Simulation summary

WC run on N8 Pb1 Si5 [F4̄3m] finished: computed VBM–CBM gap = 2.3 eV
HSE06@PBE run on As2 Mg1 Na2 Zn1 [P4̄m2], (001)-plane biaxial strain: +2%, cell clamped out of plane finished: computed VBM–CBM gap = 1.2 eV
WC run on Mo6 O1 [P3̄1m], fixed Ti₆O cell finished: computed VBM–CBM gap = 0.0 eV
HSE06@PBE run on Cs1 Rb3 Se6 [Cm], (001)-plane biaxial strain: -4.5%, cell clamped out of plane finished: computed VBM–CBM gap = 1.3 eV
DFT (r2SCAN) run on Cd1 O6 Zn5 [Cm], fixed CoZn₅O₆ cell finished: computed VBM–CBM gap = 0.9 eV
GFN1-xTB (tight binding) run on Mo3 S8 Sn1 [P6̄m2] (remark: doubtful: it relaxed to a cell whose proportions differ from the given one's by over 8%) finished: computed VBM–CBM gap = 0.6 eV
hybrid DFT (HSE06) run on alpha-quartz SiO2 [P3221], +3% uniaxial strain along [1-100] finished: computed VBM–CBM gap = 7.4 eV [experiment: unstrained SiO2 (quartz, P3121): band gap = 9.0 eV (approximate)]
DFT-PBEsol run on KPb2PCl2 [P-6m2], at 8 GPa finished: computed VBM–CBM gap = 0.0 eV